First-principles data

SrCaSiO4 (strontium calcium orthosilicate) (space group P21/c) by HSE → calculated least direct gap 6.41 eV
CuPd(HCO3)(NO3)3 (space group P21) by r2SCAN+U+rVV10 → largest atomic moment 0.72 μB, magnetisation 0.00 T, lead of parallel spins over the best other order -1 meV per magnetic atom